{"compound": "(101)-oriented alpha-cristobalite SiO2 with 4.9 Q3 Si-OH surface sites per nm²", "system": "band of the O-H stretch of weakly hydrogen-bonded OH bonded to Si (the lower in wavenumber of 2 such; one mode per cell) at the reacting site before the step O-SiMe3* + AlMe3 → O-AlMe2* + SiMe4 (earlier: SiMe3(NMe2) binds at O-H and loses NMe2 as HNMe2), 1.6 nm² cell", "method": "rev-vdW-DF2", "remark": "not checked against measurements", "surface-normal component of the infrared intensity per cell [km/mol]": 13}